{"formula": "Be-doped GaN (P63mc, 2.08% of Ga sites substituted, 9.2×10²⁰ cm⁻³)", "case": "periodic array of neutral dopants, at the undoped r2SCAN lattice, no spin-orbit coupling", "xc": "LAK on r²SCAN geometries", "remark": "not checked against measurements", "impurity scattering potential for holes (rms matrix element times cell volume) at q = 0.61 Å⁻¹ and 0.17 eV from the valence band edge [eV Å³]": 27}